Simulation summary

At the HISS level, Re4S4TeSe3 (R3m) shows a ReSTe–ReSSe mixing energy (F-43m endmembers as reference) of 10.04 meV atom⁻¹.